First-principles data

[scalar-relativistic r2SCAN] an isolated pair of neutral Ne and Fe atoms, lowest electronic state found, positive if the Fe end is positive: net electric dipole at a pair distance of 1 Å = -2.48 D, net electric dipole at a pair distance of 1.1 Å = -1.95 D, net electric dipole at a pair distance of 1.2 Å = -1.96 D, net electric dipole at a pair distance of 1.3 Å = -3.79 D, net electric dipole at a pair distance of 1.4 Å = -3.43 D, net electric dipole at a pair distance of 1.5 Å = -3.13 D
[scalar-relativistic r2SCAN] an isolated pair of neutral Ca and Ga atoms, lowest electronic state found, positive if the Ga end is positive: net electric dipole at a pair distance of 0.5 Å = -3.26 D, net electric dipole at a pair distance of 0.6 Å = -3.22 D, net electric dipole at a pair distance of 0.7 Å = -3.88 D, net electric dipole at a pair distance of 0.8 Å = -4.43 D, net electric dipole at a pair distance of 0.9 Å = -4.91 D, net electric dipole at a pair distance of 1 Å = -5.25 D
[ωB97M-V without VV10//ωB97X-D3(BJ)] gaseous SiMe3(NH2), name: aminotrimethylsilane: magnitude of the dipole moment = 0.72 D
[scalar-relativistic r2SCAN] an isolated pair of neutral Ti and Pd atoms, lowest electronic state found, positive if the Pd end is positive: net electric dipole at a pair distance of 1.2 Å = -3.48 D, net electric dipole at a pair distance of 1.3 Å = -0.64 D, net electric dipole at a pair distance of 1.4 Å = -0.92 D, net electric dipole at a pair distance of 1.5 Å = -1.11 D, net electric dipole at a pair distance of 1.6 Å = -1.30 D, net electric dipole at a pair distance of 1.8 Å = -1.87 D
[PBE0-D3(BJ)] gaseous SiCl2(OH2): magnitude of the dipole moment = 3.14 D, HOMO energy level = -7.04 eV, calculated HOMO–LUMO gap = 5.86 eV, zero-point energy (ZPE) = 73.9 kJ/mol, S°_298 = 339 J/(mol K), harmonic IR peak position of the most intense band = 635 1/cm
[scalar-relativistic r2SCAN] an isolated pair of neutral Rb and Tl atoms, lowest electronic state found, positive if the Tl end is positive: net electric dipole at a pair distance of 0.8 Å = -5.01 D, net electric dipole at a pair distance of 0.9 Å = -4.69 D, net electric dipole at a pair distance of 1 Å = -4.80 D, net electric dipole at a pair distance of 1.1 Å = -5.14 D, net electric dipole at a pair distance of 1.2 Å = -5.61 D, net electric dipole at a pair distance of 1.3 Å = -6.10 D
[scalar-relativistic r2SCAN] an isolated pair of neutral Ne and Pt atoms, lowest electronic state found, positive if the Pt end is positive: net electric dipole at a pair distance of 1.2 Å = -3.17 D, net electric dipole at a pair distance of 1.3 Å = -2.55 D, net electric dipole at a pair distance of 1.4 Å = -2.07 D, net electric dipole at a pair distance of 1.5 Å = -1.69 D, net electric dipole at a pair distance of 1.6 Å = -1.39 D, net electric dipole at a pair distance of 1.8 Å = -0.95 D
[PBE0-D3(BJ)] gaseous MoO2(NEt2)2: magnitude of the dipole moment = 4.80 D, HOMO energy level = -6.39 eV, calculated HOMO–LUMO gap = 5.03 eV, zero-point energy (ZPE) = 747.3 kJ/mol, S°_298 = 564 J/(mol K), harmonic IR peak position of the most intense band = 989 1/cm